compound; space group; method; result
tetragonal SrMg2Pt4Ge4; I-42m; DFT-r2SCAN; "EFG tensor eigenvalue Vzz for Pt -9.15 ×10²¹ V/m²; asymmetry parameter of the electric field gradient at Pt 0.31"
triclinic C24H16Au2N8Pt; P-1; r2SCAN+rVV10; "EFG tensor eigenvalue Vzz for Au -90.2 ×10²¹ V/m²; asymmetry parameter of the electric field gradient at Au 0.09; magnitude of CQ(Au) 1192 MHz; highest ν_NQR(Au) 597 MHz"
trigonal Sc3Au2In; P-3m1; DFT-r2SCAN; "EFG tensor eigenvalue Vzz for Au 1.63 ×10²¹ V/m²; asymmetry parameter of the electric field gradient at Au 0.00; magnitude of CQ(Au) 21.5 MHz; highest ν_NQR(Au) 10.8 MHz"
tetragonal CaAu4Zn2; I4/mmm; DFT-r2SCAN; "EFG tensor eigenvalue Vzz for Au 16.0 ×10²¹ V/m²; asymmetry parameter of the electric field gradient at Au 0.19"
tetragonal ReRh2Pt2; I4/mmm; DFT-r2SCAN; "EFG tensor eigenvalue Vzz for Re 0.21 ×10²¹ V/m²; magnitude of CQ(Re) 9.90 MHz; highest ν_NQR(Re) 2.97 MHz"
tetragonal IrAgZn2; P4/mmm; DFT-r2SCAN; "EFG tensor eigenvalue Vzz for Ir -13.7 ×10²¹ V/m²; asymmetry parameter of the electric field gradient at Ir 0.00; magnitude of CQ(Ir) 271 MHz; highest ν_NQR(Ir) 135 MHz"
triclinic Ag2HgSn2Br6; P-1; r2SCAN+rVV10; "EFG tensor eigenvalue Vzz for Hg -6.07 ×10²¹ V/m²; asymmetry parameter of the electric field gradient at Hg 0.23; magnitude of CQ(Hg) 56.8 MHz; highest ν_NQR(Hg) 28.6 MHz"
monoclinic La4PtSn; P21/m; DFT-r2SCAN; "EFG tensor eigenvalue Vzz for Pt 22.8 ×10²¹ V/m²; asymmetry parameter of the electric field gradient at Pt 0.26; asymmetry parameter of the electric field gradient at Sn 0.64"
tetragonal La2IrPdZn; P4/nmm; DFT-r2SCAN; "EFG tensor eigenvalue Vzz for Ir 12.9 ×10²¹ V/m²; asymmetry parameter of the electric field gradient at Ir 0.00; magnitude of CQ(Ir) 255 MHz; highest ν_NQR(Ir) 127 MHz"
rhombohedral Ac2Rh; R-3m; r2SCAN+rVV10; "EFG tensor eigenvalue Vzz for Ac 11.9 ×10²¹ V/m²; asymmetry parameter of the electric field gradient at Ac 0.00; EFG tensor eigenvalue Vzz for Rh -1.46 ×10²¹ V/m²; asymmetry parameter of the electric field gradient at Rh 0.00"
tetragonal HgAu2F8; P4/mcc; DFT-r2SCAN; "EFG tensor eigenvalue Vzz for Hg 3.95 ×10²¹ V/m²; asymmetry parameter of the electric field gradient at Hg 0.00; magnitude of CQ(Hg) 36.9 MHz; highest ν_NQR(Hg) 18.5 MHz; EFG tensor eigenvalue Vzz for Au -22.2 ×10²¹ V/m²; asymmetry parameter of the electric field gradient at Au 0.14"
hexagonal MoNi3Pt3; P63/m; DFT-r2SCAN; EFG tensor eigenvalue Vzz for Ni -2.17 ×10²¹ V/m²
tetragonal HfCuAu; I4mm; DFT-r2SCAN; "EFG tensor eigenvalue Vzz for Hf 2.80 ×10²¹ V/m²; magnitude of CQ(Hf) 228 MHz; highest ν_NQR(Hf) 48.9 MHz"
orthorhombic HoPtGe; Pnma; DFT-r2SCAN; "EFG tensor eigenvalue Vzz for Pt 15.0 ×10²¹ V/m²; asymmetry parameter of the electric field gradient at Pt 0.23"
tetragonal YPt2Al2; I4/mmm; DFT-r2SCAN; "EFG tensor eigenvalue Vzz for Pt -14.3 ×10²¹ V/m²; asymmetry parameter of the electric field gradient at Pt 0.00"
Fe4Pd7Pt; P-1; DFT-r2SCAN; "EFG tensor eigenvalue Vzz for Pt 6.99 ×10²¹ V/m²; asymmetry parameter of the electric field gradient at Pt 0.53"
orthorhombic TbPtSi; Pnma; DFT-r2SCAN; "EFG tensor eigenvalue Vzz for Pt 15.6 ×10²¹ V/m²; asymmetry parameter of the electric field gradient at Pt 0.35"
monoclinic PdAuSn4; P21/c; DFT-r2SCAN; "EFG tensor eigenvalue Vzz for Au 17.9 ×10²¹ V/m²; asymmetry parameter of the electric field gradient at Au 0.50"
orthorhombic Sc2PtSb; Amm2; DFT-r2SCAN; "EFG tensor eigenvalue Vzz for Pt -4.34 ×10²¹ V/m²; asymmetry parameter of the electric field gradient at Pt 0.49"
hexagonal La3AuGa3Ge2; P-62m; DFT-r2SCAN; "EFG tensor eigenvalue Vzz for Au -6.68 ×10²¹ V/m²; asymmetry parameter of the electric field gradient at Au 0.00"
monoclinic Na2CaOsCl8; P2/m; r2SCAN+rVV10; "EFG tensor eigenvalue Vzz for Os 31.7 ×10²¹ V/m²; asymmetry parameter of the electric field gradient at Os 0.07; magnitude of CQ(Os) 658 MHz; highest ν_NQR(Os) 329 MHz"
monoclinic MgPt3In5; C2/c; DFT-r2SCAN; EFG tensor eigenvalue Vzz for Mg -0.14 ×10²¹ V/m²
tetragonal Zr2NiPt9; P4/mmm; DFT-r2SCAN; "EFG tensor eigenvalue Vzz for Ni -1.03 ×10²¹ V/m²; asymmetry parameter of the electric field gradient at Ni 0.15"
tetragonal CuAu2GeTe4; I-4; r2SCAN+rVV10; EFG tensor eigenvalue Vzz for Ge 0.00 ×10²¹ V/m²